Simulation summary

According to r²SCAN+rVV10, hexagonal LiMgPtGa in P6_3mc has a G of 30 GPa and an E of 80 GPa.
At the DFT (PBEsol) level, monoclinic La5Se5S2 in C2/m shows a G of 27 GPa and an E of 72 GPa.
According to r2SCAN meta-GGA, orthorhombic Pd2Cu8AgAu13 in Cmmm has a G of 36 GPa and an E of 100 GPa.
At the r2SCAN meta-GGA level, trigonal KTi3N4 in P3m1 shows a G of 91 GPa and an E of 234 GPa.